Computed values

r2SCAN gives tetragonal intermetallic HfNbMo₄ (space group P4/mmm) a phonon-limited resistivity at 300 K of 6.5 μΩ cm.

r2SCAN predicts that KCo2P2 (space group I4/mmm) has a phonon-limited resistivity at 300 K of 17.7 μΩ cm.

PBEsol predicts that tetragonal LaCoSi₃ (lanthanum cobalt silicide) (space group I4mm) has a phonon-limited resistivity at 300 K of 26.9 μΩ cm.

PBEsol gives hexagonal LuCuGe (lutetium copper germanide) (space group P6₃mc) a phonon-limited resistivity at 300 K of 22.2 μΩ cm.

r2SCAN predicts that hexagonal Y₂Ga₂AlSi (yttrium gallium aluminum silicide) (space group P6̄m2) has a phonon-limited resistivity at 300 K of 19.8 μΩ cm.

r2SCAN predicts that tetragonal intermetallic ThBi₂ (space group P4/nmm) has a phonon-limited resistivity at 300 K of 19.9 μΩ cm.

PBEsol gives hexagonal NaSr₂Cu₂I₂ (sodium strontium copper iodide) (space group P6̄m2) a phonon-limited resistivity at 300 K of 28.5 μΩ cm.

r2SCAN predicts that cubic LiNiZnSi (lithium nickel zinc silicide) (space group F4̄3m) has a phonon-limited resistivity at 300 K of 8.1 μΩ cm.